Computed values

When Ti₂CrMnO₈ (space group Cm, no. 8) is calculated with PBEsol, the ΔH_mix relative to Cr₃MnO₈ (Cm) and Ti₃MnO₈ (Cm) is 14.29 meV/atom, the ν_VRH is 0.345, the polycrystalline P-wave velocity is 8.314 km s⁻¹, the speed of sound (shear waves, polycrystal) is 4.040 km s⁻¹ and the Debye temperature from elastic constants is 603.3 K.